Calculated properties

monoclinic GeTa₁₃Mo₇Se₃₉ [Pm] by r2SCAN → largest atomic moment 0.42 μB, magnetisation 0.00 T, lead of parallel spins over the best other order -10 meV per magnetic atom
Zr2Fe3Ni [P63/mmc], (10-10) surface by r2SCAN → work function 3.66 eV
triclinic Mo₆MgSrS₈ [P1] by r2SCAN+rVV10 → net magnetic moment 0.00 μB per atom
tetragonal Ti₁₆PtSr₁₅O₄₈ [I4mm] by r2SCAN → net magnetic moment 0.00 μB per atom
LN-type SnZnO₃ by r2SCANh → formation energy -1.75 eV per atom
monoclinic Ru₄Nd₃CaO₁₂ [Pm], (103̄) surface by r2SCAN → surface energy 1.50 J/m²
ullmannite-type IrSbSe [P213], (211) surface by r2SCAN+rVV10 (remark: may be polar) → surface energy 1.72 J/m²
UGe7V8O32 [Fmm2] by r2SCAN+U (remark: the magnetic order is undecided) → net magnetic moment 0.21 μB per atom
Ag3CdAl2 [P3m1] by r2SCAN → net magnetic moment 0.00 μB per atom
monoclinic WSn₃Se₅ [Pc], start: r²SCAN by G0W0@r2SCAN → least direct gap by G0W0 from r2SCAN 1.32 eV, excess of the least direct gap over the band gap by G0W0 from r2SCAN 0.18 eV
cubic Al₁₆Pd₇Zr₆ [Fm3̄m] by r2SCAN → volume 16.7 Å³ per atom
monoclinic Be₂ZnMgTe₄ [P2₁] by r2SCAN+rVV10 → density 4.88 g/cm³, energy above competing phases 30 meV/atom, cohesive energy 3.25 eV/atom
trigonal Ba₄Na₂O₅ [P3̄m1], (0001) surface by band alignment in G0W0 (on r2SCAN's bands) (remark: about 0.7 eV more on a face of like energy) → ionisation energy by G0W0 at the most stable face 3.85 eV, electron affinity by G0W0 -0.39 eV
B20 RhSi by r2SCAN → formation energy -0.81 eV per atom [lab value: formation enthalpy -122.17 kJ/mol, or -0.63312 eV/atom]
orthorhombic Y₇RbTe₂₀ [C222₁] by r2SCAN+rVV10 → volume 31.9 Å³ per atom
trigonal Nb₆Mg₃O₁₁ [P3̄m1], (0001) surface by r2SCAN (remark: may be polar) → surface energy 1.65 J/m²
orthorhombic Sn₂ZnNiYb₂ [Pmc2₁], (011) surface by r2SCAN (remark: on the Yb2NiSn side of (011), with the saddle 0.28 eV below the gas) → barrier to splitting gaseous NH3 in r2SCAN 0.00 eV
rhombohedral AlCuLa₂O₆ [R3̄], V_O⁰, O-rich limit by r2SCAN → formation energy 2.13 eV
NdMo6O2S6 [R-3], (11-20) surface by RPBE → adsorption energy of H by RPBE 0.16 eV
monoclinic Ga₄Pr₃LaO₁₂ [Pm] by r2SCAN (remark: 4f levels left out) → calculated band gap 4.38 eV
cubic perovskite CdRbF₃ by r2SCAN → net magnetic moment 0.00 μB per atom
monoclinic SrPH [P2₁/m] by HSEsol → formation energy -0.86 eV per atom
monoclinic Pd₃NiSr₄B₄N₄ [Pm] by r2SCAN → density 5.29 g/cm³, energy above competing phases 272 meV/atom, cohesive energy 4.96 eV/atom, states at Fermi level 0.15 per eV per atom
Sr2FeTiO6 [Fm-3m] by r2SCAN (remark: the magnetic order is undecided) → net magnetic moment 0.00 μB per atom
tetragonal MnWTaSi₆ [I4mm] by r2SCAN (remark: the magnetic order is undecided) → largest atomic moment 1.67 μB, magnetisation 0.13 T, size of the spin polarisation at Fermi level 8 %, lead of parallel spins over the best other order 0.0 meV per magnetic atom
tetragonal SrC2 [I4/mmm] by r2SCAN → formation energy -0.14 eV per atom [lab value: formation enthalpy -84.5 kJ/mol, or -0.292 eV/atom (tetragonal, 298 K)]
triclinic InLi₆N₃ [P1̄] by r2SCAN → shear modulus 48 GPa, Young's modulus 121 GPa
tetragonal Zn₄Pd₂Ca [P4₂/mnm] by r2SCAN → net magnetic moment 0.00 μB per atom
rhombohedral CdMgS₂ [R32] by HSE06 → calculated least direct gap 3.08 eV, calculated band gap with spin-orbit coupling 3.07 eV, density 2.81 g/cm³, energy above competing phases 91 meV/atom
delafossite CoCuO₂ [R3̄m], (011̄2) surface, treated as non-magnetic by r2SCAN → ionization potential 4.86 eV
orthorhombic Sc₂SrO₄ [Cmcm] by r2SCAN → volume 12.6 Å³ per atom
Mg2Be6Te3Se5 [P1] by r2SCAN+rVV10 → density 4.32 g/cm³, energy above competing phases 84 meV/atom, cohesive energy 3.82 eV/atom